DFT results

With r²SCAN, we obtain for Zr3As (space group Pm-3n) a formation energy from the elements of -0.47 eV/atom. With GGA-PBEsol, we obtain for Ir2Au (space group I4/mmm) an atomic volume of 15.1 Å³ per atom. Calculations on Zn3S2Te (space group I-4m2) (-1% uniaxial strain along [001]) with LDA yield a strain energy per atom of 0.335 meV per atom and a σ_uniaxial (tensile > 0) of -0.484 GPa. Calculations on Zr4RuPd (space group P4/mmm) with r²SCAN yield a formation energy from the elements of -0.48 eV/atom. With PBEsol+U, we obtain for CaCdSi2N4 (space group I-4) (on the lattice of CaZnSi2N4) a calculated minimum direct band gap of 3.146 eV. With LAK, we obtain for AlB3P2Sb2 (space group Cmm2) an atomic volume of 17.5 Å³ per atom. Calculations on ordered Mg0.5Hg0.5Se (space group Pmn2_1) with SevenNet-l3i5 (machine-learned potential) (remark: without LO-TO splitting) yield an ω_max(Γ) of 238 1/cm. Calculations on PtRu3 (space group Pm-3m) with GGA-PBEsol yield an atomic volume of 13.7 Å³ per atom. Calculations on LaNiSi2 (space group R3m) (on the lattice of SrNiSi2) with r²SCAN yield a basal-plane ρe-ph at 300 K of 32.42 μΩ-cm, a c-axis electron-phonon resistivity at 300 K of 47.29 μΩ-cm, an electron-phonon coupling strength λ of 0.413 and an electronic mean free path ℓ at 300 K of 5.293 nm. Calculations on VTe4 (space group P4/mcc) with PET-MAD-S 1.6 (machine-learned potential) yield an atomic volume of 29.1 Å³ per atom. Calculations on AgCo2Al3 (space group P4/mmm) with r²SCAN yield a density of states N(E) averaged over approximately EF ± 0.4 eV of 0.442 states/eV per atom and a highest phonon frequency at q = 0 for the cell used in the calculation of 383.5 1/cm. Calculations on Sn3Pb3Si2 (space group P3m1) (+0.5% biaxial strain in the (0001) plane) with r²SCAN yield an atomic volume of 33.5 Å³ per atom. Calculations on WP2 (space group Cmc21) (+2% biaxial strain in the (100) plane) with r²SCAN yield a lowest zone-center optical phonon frequency (negative if imaginary) of 153.9 1/cm. With HSE, we obtain for β1-Cu3Al (+2% uniaxial strain along [001]) a lowest zone-center optical phonon frequency (negative if imaginary) of 150.9 1/cm. With r²SCAN, we obtain for NiSnF6 (space group R-3) (at 2.5 GPa) a maximum local spin moment of 1.767 μ_B. Calculations on La3Zn2Ge (space group Cmmm) with PET-OMat-S (machine-learned potential) yield a formation energy from the elements of -0.47 eV/atom.